Q: What does DFT (r2SCAN) give for tetragonal Au2InY3 (P4/mmm) (biaxial ε_∥ = +1%, (100) plane)?
A: The volume is 24.5 Å³ per atom.